{"formula": "(011)-oriented monoclinic CuNb2O6 surface", "case": "outermost layer O, subsurface O and O, from the bulk band edges", "xc": "hybrid DFT (HSE06)", "electron affinity [eV]": 4.05}